Computed values

| crystal | space group | system | method | remark | result |
|---|---|---|---|---|---|
| MoLa2MgO6 | R-3 | Va(O) (q = 0) defect, 30-atom cell | r2SCAN+D3(BJ)-ATM | doubtful: the average over energy may be far from the value at the Fermi level itself, and can even change the other way | average DOS within approximately ±0.4 eV of the Fermi level 0.163 states/eV per atom; spin polarisation of the electronic states near the Fermi level 92.86 % |
| GaTaOCl4 | C2 | isolated sheet, 2 layers | HISS+SOC | - | CBM depth below vacuum 4.73 eV |
| Rh4WV | P2/m | - | r2SCAN | - | volume 14.0 Å³ per atom |
| BiTlRbCs | Imm2 | - | LDA | doubtful: it includes the strain energy of another functional's geometry | formation energy per atom -0.34 eV per atom |
| BiSnInMg | - | (110) thin film, about 7 Å thick (on the ordered crystal's own axes), with Pb for the outermost In | HSE03 | - | E_vac − E_F 3.97 eV |
| In2AuNi2 | P4/mbm | (100)-oriented surface, 6.9 Å film | HSE06 | - | average DOS within approximately ±0.2 eV of the Fermi level 0.402 states/eV per atom |
| AgPt9Mg2 | P4/mmm | - | vdW-DF-C09 | - | average DOS within approximately ±0.4 eV of the Fermi level 0.793 states/eV per atom |
| Ir2Nb2Ca | I4/mmm | Sc(Nb) defect, 1 in 10 | vdW-DF2 | - | average DOS within approximately ±0.4 eV of the Fermi level 0.594 states/eV per atom |
| 4H(a)-tantalum diselenide | - | O(Se) defect (site 3 of 4), 12.5% O | HSEsol | - | average DOS within approximately ±0.4 eV of the Fermi level 0.549 states/eV per atom |
| Ti2ZrNbAs2 | Cmcm | - | r2SCAN | - | density 7.008 g/cm^3; average nearest-neighbour interatomic distance 2.688 Å; lattice parameter along the a axis 5.308 Å; cell length b 14.44 Å; lattice parameter c 5.314 Å; average bond length from Nb to its 5 closest atoms 2.736 Å |
| Ba2Ir2BSn2 | C2/m | Ni(Ir) defect, 1 in 8 | r2SCAN | - | average DOS within approximately ±0.4 eV of the Fermi level 0.420 states/eV per atom |
| MoTi4 | P-1 | Ti(Mo) (q = 0) defect, 30-atom cell | LDA | - | average DOS within approximately ±0.4 eV of the Fermi level 1.457 states/eV per atom |
| Rh2Co3Ni | C2/m | - | r2SCAN | doubtful | volume 12.0 Å³ per atom |
| Cd5MgS4Te2 | P3m1 | Br(Te) defect (next to 4 Cd), 1 in 8 | PBEsol | - | energy of substitution -0.21 eV |
| ilmenite-type zinc metasilicate | R-3 | In(Si) defect, 1 in 8 | mBJ | - | total spin moment m_s of the cell 1 μ_B; maximum spin magnetic moment on a single atom 0.128 μ_B |
| Al4BaSe7 | Pc | Va(Al) (q = 0) defect (site 1 of 4), 24-atom cell, from the pure elements | PBEsol | - | formation enthalpy 3.56 eV |
| ZrSc2O | P6_3/mmc | - | PBEsol | - | formation energy per atom -1.55 eV per atom |
| BaSrRu2O6 | I-42m | (100) surface, 5.6 Å film | PBEsol | doubtful | E_vac − E_F 4.09 eV |
| Mn4AlC2As | P-6m2 | (11-20) surface, 4.4 Å film | r2SCAN | doubtful: the cells may be in different spin or electronic states, so their differences needn't come from the stated change | average DOS within approximately ±0.2 eV of the Fermi level 0.430 states/eV per atom; spin polarisation of the electronic states near the Fermi level -19.12 %; maximum spin magnetic moment on a single atom 2.981 μ_B |
| rhombohedral perovskite NiLaO3 | - | Li(Ni) defect, 1 in 8 | PBEsol+DMFT | doubtful: the result may owe much to the strain of another method's geometry | long-time d-shell moment in the paramagnet (maximum over sites) 0.852 μ_B; maximum equal-time d-shell moment 1.427 μ_B |
| Ba2Sr2O3 | Cmm2 | - | N12 | - | Hill-averaged shear modulus G_H 12.13 GPa; Hill-averaged Young's modulus 32.94 GPa; highest Γ-point phonon frequency of the simulation cell 343.0 cm-1; E_mix (ref. Ba4O3 and Sr4O3, both P-43m) 10.13 meV per atom; ν_H 0.358; polycrystalline longitudinal sound velocity 3.629 km s⁻¹ |
| Hf3TiSe8 | P2/m | - | r2SCAN+D3(BJ) | - | formation energy per atom -1.49 eV per atom |
| Rh3Sn | Pm-3m | (111) surface, 11.3 Å film | PBEsol | - | surface energy γ 1.57 J/m2 |
| In4PdLa | P2_1/m | Ga(In) defect (6-fold site), 1 in 16 | r2SCAN | - | energy of substitution 0.32 eV |
| Ti5Al11 | P4mm | Zn substituting for Al (site 7 of 7), 1 in 22 | OFR2 | doubtful: it includes the strain energy of another functional's geometry | energy of substitution 0.39 eV |
| NpNi2 | Fd-3m | - | HSE06 | - | average DOS within approximately ±0.4 eV of the Fermi level 0.403 states/eV per atom; spin polarisation of the electronic states near the Fermi level 9.50 %; maximum spin magnetic moment on a single atom 3.405 μ_B |
| Ba2LaN2 | C2/m | - | rev-vdW-DF2 | - | average DOS within approximately ±0.4 eV of the Fermi level 0.349 states/eV per atom |
| TaMn | Pm-3m | (110) surface, 12.8 Å film | PBEsol | - | E_vac − E_F 4.73 eV |
| Cu2ZnSnS4 | I-42m | Ru substituting for Sn, 1 in 4 | r2SCAN0+SOC | - | calculated max. energy gap near E_F 1.934 eV; calculated energy gap between occupied and unoccupied states 1.934 eV |
| AuTa | P4/mmm | (101)-oriented surface, 11.8 Å film | rMS-RPBEl | - | average DOS within approximately ±0.2 eV of the Fermi level 0.716 states/eV per atom |
| AuCu2NiSn2 | C2/m | (100) surface, 13.0 Å film | PBEsol | - | calculated band gap E_g 0.00 eV |
| Hf2Ti2S5Se3 | Pm | neutral Cu interstitial, 24-atom cell | r2SCAN | - | calculated energy gap between occupied and unoccupied states 0.000 eV |